Relaxed structures from a DFT study of PtAl2 (Fm-3m); fluorite-type structure, in uniaxial strain normal to (100)

They can include metastable forms, forms that only their symmetry keeps from distorting, and reference structures, such as a clean host or a free molecule. Many lattices were held, and may come from another functional.

The crystal (PtAl2), relaxed in r2SCAN with its uniaxial tensile strain held at 1.2% and no other strain:
{"group": "I4/mmm", "cell": {"a": 4.171, "c": 5.97}, "sites": [["Al", "4d", 0, 0.5, 0.25], ["Pt", "2a", 0, 0, 0]]}

The crystal (PtAl2), relaxed in r2SCAN with its uniaxial tensile strain held at 3% and no other strain:
{"group": "I4/mmm", "cell": {"a": 4.171, "c": 6.076}, "sites": [["Al", "4d", 0, 0.5, 0.25], ["Pt", "2a", 0, 0, 0]]}

The crystal (PtAl2), relaxed in r2SCAN with its uniaxial tensile strain held at 6% and no other strain:
{"group": "I4/mmm", "cell": {"a": 4.171, "c": 6.253}, "sites": [["Al", "4d", 0, 0.5, 0.25], ["Pt", "2a", 0, 0, 0]]}

The crystal (PtAl2), relaxed in r2SCAN with its uniaxial tensile strain held at 9% and no other strain:
{"group": "I4/mmm", "cell": {"a": 4.171, "c": 6.43}, "sites": [["Al", "4d", 0, 0.5, 0.25], ["Pt", "2a", 0, 0, 0]]}

The crystal (PtAl2), relaxed in r2SCAN with its uniaxial tensile strain held at 12% and no other strain:
{"group": "I4/mmm", "cell": {"a": 4.171, "c": 6.607}, "sites": [["Al", "4d", 0, 0.5, 0.25], ["Pt", "2a", 0, 0, 0]]}

The crystal (PtAl2), relaxed in r2SCAN with its uniaxial tensile strain held at 15% and no other strain:
{"group": "I4/mmm", "cell": {"a": 4.171, "c": 6.784}, "sites": [["Al", "4d", 0, 0.5, 0.25], ["Pt", "2a", 0, 0, 0]]}

The crystal (PtAl2), relaxed in r2SCAN with its uniaxial tensile strain held at 18% and no other strain:
{"group": "I4/mmm", "cell": {"a": 4.171, "c": 6.961}, "sites": [["Al", "4d", 0, 0.5, 0.25], ["Pt", "2a", 0, 0, 0]]}

The crystal (PtAl2), relaxed in r2SCAN with its uniaxial tensile strain held at 21% and no other strain:
{"group": "I4/mmm", "cell": {"a": 4.171, "c": 7.138}, "sites": [["Al", "4d", 0, 0.5, 0.25], ["Pt", "2a", 0, 0, 0]]}

The crystal (PtAl2), relaxed in r2SCAN with its uniaxial tensile strain held at 24% and no other strain:
{"group": "I4/mmm", "cell": {"a": 4.171, "c": 7.315}, "sites": [["Al", "4d", 0, 0.5, 0.25], ["Pt", "2a", 0, 0, 0]]}

The crystal (PtAl2), relaxed in r2SCAN with its uniaxial tensile strain held at 27% and no other strain:
{"group": "I4/mmm", "cell": {"a": 4.171, "c": 7.492}, "sites": [["Al", "4d", 0, 0.5, 0.25], ["Pt", "2a", 0, 0, 0]]}

The crystal (PtAl2), relaxed in r2SCAN with its uniaxial tensile strain held at 30% and no other strain:
{"group": "I4/mmm", "cell": {"a": 4.171, "c": 7.669}, "sites": [["Al", "4d", 0, 0.5, 0.25], ["Pt", "2a", 0, 0, 0]]}

The crystal (PtAl2), relaxed in r2SCAN with its uniaxial tensile strain held at 33% and no other strain:
{"group": "I4/mmm", "cell": {"a": 4.171, "c": 7.846}, "sites": [["Al", "4d", 0, 0.5, 0.25], ["Pt", "2a", 0, 0, 0]]}

The crystal (PtAl2), relaxed in r2SCAN with its uniaxial tensile strain held at 36% and no other strain:
{"group": "I4/mmm", "cell": {"a": 4.171, "c": 8.023}, "sites": [["Al", "4d", 0, 0.5, 0.25], ["Pt", "2a", 0, 0, 0]]}

The crystal (PtAl2), relaxed in r2SCAN with its uniaxial tensile strain held at 39% and no other strain:
{"group": "I4/mmm", "cell": {"a": 4.171, "c": 8.2}, "sites": [["Al", "4d", 0, 0.5, 0.25], ["Pt", "2a", 0, 0, 0]]}

The crystal (PtAl2), relaxed in r2SCAN with its uniaxial tensile strain held at 42% and no other strain:
{"group": "I4/mmm", "cell": {"a": 4.171, "c": 8.377}, "sites": [["Al", "4d", 0, 0.5, 0.25], ["Pt", "2a", 0, 0, 0]]}

The crystal (PtAl2), relaxed in r2SCAN with its uniaxial tensile strain held at 45% and no other strain:
{"group": "I4/mmm", "cell": {"a": 4.171, "c": 8.554}, "sites": [["Al", "4d", 0, 0.5, 0.25], ["Pt", "2a", 0, 0, 0]]}

The crystal (PtAl2), relaxed in r2SCAN with its uniaxial tensile strain held at 48% and no other strain:
{"group": "I4/mmm", "cell": {"a": 4.171, "c": 8.73}, "sites": [["Al", "4d", 0, 0.5, 0.25], ["Pt", "2a", 0, 0, 0]]}

The crystal (PtAl2), relaxed in r2SCAN with its uniaxial tensile strain held at 51% and no other strain:
{"group": "I4/mmm", "cell": {"a": 4.171, "c": 8.907}, "sites": [["Al", "4d", 0, 0.5, 0.25], ["Pt", "2a", 0, 0, 0]]}

The crystal (PtAl2), relaxed in r2SCAN with its uniaxial tensile strain held at 54% and no other strain:
{"group": "I4/mmm", "cell": {"a": 4.171, "c": 9.084}, "sites": [["Al", "4d", 0, 0.5, 0.25], ["Pt", "2a", 0, 0, 0]]}

The crystal (PtAl2), relaxed in r2SCAN with its uniaxial tensile strain held at 57% and no other strain:
{"group": "I4/mmm", "cell": {"a": 4.171, "c": 9.261}, "sites": [["Al", "4d", 0, 0.5, 0.25], ["Pt", "2a", 0, 0, 0]]}

The crystal (PtAl2), relaxed in PBEsol with its uniaxial tensile strain held at 1.2% and no other strain:
{"group": "I4/mmm", "cell": {"a": 4.169, "c": 5.967}, "sites": [["Al", "4d", 0, 0.5, 0.25], ["Pt", "2a", 0, 0, 0]]}

The crystal (PtAl2), relaxed in PBEsol with its uniaxial tensile strain held at 3% and no other strain:
{"group": "I4/mmm", "cell": {"a": 4.169, "c": 6.073}, "sites": [["Al", "4d", 0, 0.5, 0.25], ["Pt", "2a", 0, 0, 0]]}

The crystal (PtAl2), relaxed in PBEsol with its uniaxial tensile strain held at 6% and no other strain:
{"group": "I4/mmm", "cell": {"a": 4.169, "c": 6.25}, "sites": [["Al", "4d", 0, 0.5, 0.25], ["Pt", "2a", 0, 0, 0]]}

The crystal (PtAl2), relaxed in PBEsol with its uniaxial tensile strain held at 9% and no other strain:
{"group": "I4/mmm", "cell": {"a": 4.169, "c": 6.427}, "sites": [["Al", "4d", 0, 0.5, 0.25], ["Pt", "2a", 0, 0, 0]]}

The crystal (PtAl2), relaxed in PBEsol with its uniaxial tensile strain held at 12% and no other strain:
{"group": "I4/mmm", "cell": {"a": 4.169, "c": 6.604}, "sites": [["Al", "4d", 0, 0.5, 0.25], ["Pt", "2a", 0, 0, 0]]}

The crystal (PtAl2), relaxed in PBEsol with its uniaxial tensile strain held at 15% and no other strain:
{"group": "I4/mmm", "cell": {"a": 4.169, "c": 6.781}, "sites": [["Al", "4d", 0, 0.5, 0.25], ["Pt", "2a", 0, 0, 0]]}

The crystal (PtAl2), relaxed in PBEsol with its uniaxial tensile strain held at 18% and no other strain:
{"group": "I4/mmm", "cell": {"a": 4.169, "c": 6.957}, "sites": [["Al", "4d", 0, 0.5, 0.25], ["Pt", "2a", 0, 0, 0]]}

The crystal (PtAl2), relaxed in PBEsol with its uniaxial tensile strain held at 21% and no other strain:
{"group": "I4/mmm", "cell": {"a": 4.169, "c": 7.134}, "sites": [["Al", "4d", 0, 0.5, 0.25], ["Pt", "2a", 0, 0, 0]]}

The crystal (PtAl2), relaxed in PBEsol with its uniaxial tensile strain held at 24% and no other strain:
{"group": "I4/mmm", "cell": {"a": 4.169, "c": 7.311}, "sites": [["Al", "4d", 0, 0.5, 0.25], ["Pt", "2a", 0, 0, 0]]}

The crystal (PtAl2), relaxed in PBEsol with its uniaxial tensile strain held at 27% and no other strain:
{"group": "I4/mmm", "cell": {"a": 4.169, "c": 7.488}, "sites": [["Al", "4d", 0, 0.5, 0.25], ["Pt", "2a", 0, 0, 0]]}

The crystal (PtAl2), relaxed in PBEsol with its uniaxial tensile strain held at 30% and no other strain:
{"group": "I4/mmm", "cell": {"a": 4.169, "c": 7.665}, "sites": [["Al", "4d", 0, 0.5, 0.25], ["Pt", "2a", 0, 0, 0]]}

The crystal (PtAl2), relaxed in PBEsol with its uniaxial tensile strain held at 33% and no other strain:
{"group": "I4/mmm", "cell": {"a": 4.169, "c": 7.842}, "sites": [["Al", "4d", 0, 0.5, 0.25], ["Pt", "2a", 0, 0, 0]]}

The crystal (PtAl2), relaxed in PBEsol with its uniaxial tensile strain held at 36% and no other strain:
{"group": "I4/mmm", "cell": {"a": 4.169, "c": 8.019}, "sites": [["Al", "4d", 0, 0.5, 0.25], ["Pt", "2a", 0, 0, 0]]}

The crystal (PtAl2), relaxed in PBEsol with its uniaxial tensile strain held at 39% and no other strain:
{"group": "I4/mmm", "cell": {"a": 4.169, "c": 8.196}, "sites": [["Al", "4d", 0, 0.5, 0.25], ["Pt", "2a", 0, 0, 0]]}

The crystal (PtAl2), relaxed in PBEsol with its uniaxial tensile strain held at 42% and no other strain:
{"group": "I4/mmm", "cell": {"a": 4.169, "c": 8.373}, "sites": [["Al", "4d", 0, 0.5, 0.25], ["Pt", "2a", 0, 0, 0]]}

The crystal (PtAl2), relaxed in PBEsol with its uniaxial tensile strain held at 45% and no other strain:
{"group": "I4/mmm", "cell": {"a": 4.169, "c": 8.549}, "sites": [["Al", "4d", 0, 0.5, 0.25], ["Pt", "2a", 0, 0, 0]]}

The crystal (PtAl2), relaxed in PBEsol with its uniaxial tensile strain held at 48% and no other strain:
{"group": "I4/mmm", "cell": {"a": 4.169, "c": 8.726}, "sites": [["Al", "4d", 0, 0.5, 0.25], ["Pt", "2a", 0, 0, 0]]}

The crystal (PtAl2), relaxed in PBEsol with its uniaxial tensile strain held at 51% and no other strain:
{"group": "I4/mmm", "cell": {"a": 4.169, "c": 8.903}, "sites": [["Al", "4d", 0, 0.5, 0.25], ["Pt", "2a", 0, 0, 0]]}

The crystal (PtAl2), relaxed in PBEsol with its uniaxial tensile strain held at 54% and no other strain:
{"group": "I4/mmm", "cell": {"a": 4.169, "c": 9.08}, "sites": [["Al", "4d", 0, 0.5, 0.25], ["Pt", "2a", 0, 0, 0]]}

The crystal (PtAl2), relaxed in PBEsol with its uniaxial tensile strain held at 57% and no other strain:
{"group": "I4/mmm", "cell": {"a": 4.169, "c": 9.257}, "sites": [["Al", "4d", 0, 0.5, 0.25], ["Pt", "2a", 0, 0, 0]]}

The crystal (PtAl2), relaxed in RPBE with its uniaxial tensile strain held at 1.2% and no other strain:
{"group": "I4/mmm", "cell": {"a": 4.226, "c": 6.049}, "sites": [["Al", "4d", 0, 0.5, 0.25], ["Pt", "2a", 0, 0, 0]]}

The crystal (PtAl2), relaxed in RPBE with its uniaxial tensile strain held at 3% and no other strain:
{"group": "I4/mmm", "cell": {"a": 4.226, "c": 6.156}, "sites": [["Al", "4d", 0, 0.5, 0.25], ["Pt", "2a", 0, 0, 0]]}

The crystal (PtAl2), relaxed in RPBE with its uniaxial tensile strain held at 6% and no other strain:
{"group": "I4/mmm", "cell": {"a": 4.226, "c": 6.336}, "sites": [["Al", "4d", 0, 0.5, 0.25], ["Pt", "2a", 0, 0, 0]]}

The crystal (PtAl2), relaxed in RPBE with its uniaxial tensile strain held at 9% and no other strain:
{"group": "I4/mmm", "cell": {"a": 4.226, "c": 6.515}, "sites": [["Al", "4d", 0, 0.5, 0.25], ["Pt", "2a", 0, 0, 0]]}

The crystal (PtAl2), relaxed in RPBE with its uniaxial tensile strain held at 12% and no other strain:
{"group": "I4/mmm", "cell": {"a": 4.226, "c": 6.694}, "sites": [["Al", "4d", 0, 0.5, 0.25], ["Pt", "2a", 0, 0, 0]]}

The crystal (PtAl2), relaxed in RPBE with its uniaxial tensile strain held at 15% and no other strain:
{"group": "I4/mmm", "cell": {"a": 4.226, "c": 6.874}, "sites": [["Al", "4d", 0, 0.5, 0.25], ["Pt", "2a", 0, 0, 0]]}

The crystal (PtAl2), relaxed in RPBE with its uniaxial tensile strain held at 18% and no other strain:
{"group": "I4/mmm", "cell": {"a": 4.226, "c": 7.053}, "sites": [["Al", "4d", 0, 0.5, 0.25], ["Pt", "2a", 0, 0, 0]]}

The crystal (PtAl2), relaxed in RPBE with its uniaxial tensile strain held at 21% and no other strain:
{"group": "I4/mmm", "cell": {"a": 4.226, "c": 7.232}, "sites": [["Al", "4d", 0, 0.5, 0.25], ["Pt", "2a", 0, 0, 0]]}

The crystal (PtAl2), relaxed in RPBE with its uniaxial tensile strain held at 24% and no other strain:
{"group": "I4/mmm", "cell": {"a": 4.226, "c": 7.412}, "sites": [["Al", "4d", 0, 0.5, 0.25], ["Pt", "2a", 0, 0, 0]]}

The crystal (PtAl2), relaxed in RPBE with its uniaxial tensile strain held at 27% and no other strain:
{"group": "I4/mmm", "cell": {"a": 4.226, "c": 7.591}, "sites": [["Al", "4d", 0, 0.5, 0.25], ["Pt", "2a", 0, 0, 0]]}

The crystal (PtAl2), relaxed in RPBE with its uniaxial tensile strain held at 30% and no other strain:
{"group": "I4/mmm", "cell": {"a": 4.226, "c": 7.77}, "sites": [["Al", "4d", 0, 0.5, 0.25], ["Pt", "2a", 0, 0, 0]]}

The crystal (PtAl2), relaxed in RPBE with its uniaxial tensile strain held at 33% and no other strain:
{"group": "I4/mmm", "cell": {"a": 4.226, "c": 7.949}, "sites": [["Al", "4d", 0, 0.5, 0.25], ["Pt", "2a", 0, 0, 0]]}

The crystal (PtAl2), relaxed in RPBE with its uniaxial tensile strain held at 36% and no other strain:
{"group": "I4/mmm", "cell": {"a": 4.226, "c": 8.129}, "sites": [["Al", "4d", 0, 0.5, 0.25], ["Pt", "2a", 0, 0, 0]]}

The crystal (PtAl2), relaxed in RPBE with its uniaxial tensile strain held at 39% and no other strain:
{"group": "I4/mmm", "cell": {"a": 4.226, "c": 8.308}, "sites": [["Al", "4d", 0, 0.5, 0.25], ["Pt", "2a", 0, 0, 0]]}

The crystal (PtAl2), relaxed in RPBE with its uniaxial tensile strain held at 42% and no other strain:
{"group": "I4/mmm", "cell": {"a": 4.226, "c": 8.487}, "sites": [["Al", "4d", 0, 0.5, 0.25], ["Pt", "2a", 0, 0, 0]]}

The crystal (PtAl2), relaxed in RPBE with its uniaxial tensile strain held at 45% and no other strain:
{"group": "I4/mmm", "cell": {"a": 4.226, "c": 8.667}, "sites": [["Al", "4d", 0, 0.5, 0.25], ["Pt", "2a", 0, 0, 0]]}

The crystal (PtAl2), relaxed in RPBE with its uniaxial tensile strain held at 48% and no other strain:
{"group": "I4/mmm", "cell": {"a": 4.226, "c": 8.846}, "sites": [["Al", "4d", 0, 0.5, 0.25], ["Pt", "2a", 0, 0, 0]]}

The crystal (PtAl2), relaxed in RPBE with its uniaxial tensile strain held at 51% and no other strain:
{"group": "I4/mmm", "cell": {"a": 4.226, "c": 9.025}, "sites": [["Al", "4d", 0, 0.5, 0.25], ["Pt", "2a", 0, 0, 0]]}

The crystal (PtAl2), relaxed in RPBE with its uniaxial tensile strain held at 54% and no other strain:
{"group": "I4/mmm", "cell": {"a": 4.226, "c": 9.205}, "sites": [["Al", "4d", 0, 0.5, 0.25], ["Pt", "2a", 0, 0, 0]]}
